DFT results

DFT-r2SCAN gives the oxygen-vacancy–hydrogen complex near the interface of m-HfO₂(001) grown on a-SiO₂ (at a depth of 0.7 Å in monoclinic HfO₂ from interface 1) (remark: one site in one model; the passivant doesn't stay bonded at the defect; includes a wider rearrangement of the stack; its depth differs with its charge; the same calculation in HSE06 missed its lab check) a CTL (+3/+1) relative to the m-HfO₂ VBM of 2.45 eV.